Calculations on the band of the umbrella of CH3 bonded to Si (one mode per cell) at the reacting site after the step O-H* + SiMe2(NMe2)2 → O-SiMe(NMe2)2* + CH4 on amorphous SiO₂ with 4.1 OH/nm² (1.5 nm² per periodic cell) with r²SCAN+rVV10 (remark: not checked against measurements; one small patch, and a learned potential made the glass; the product may have lower forms) yield an infrared intensity (per cell, field normal to the surface) of 14 km/mol.